Calculated properties

[r2SCAN+U] NaAgPuI6 [P312]: calculated lowest direct bandgap = 0.28 eV, calculated band gap with SOC = 0.36 eV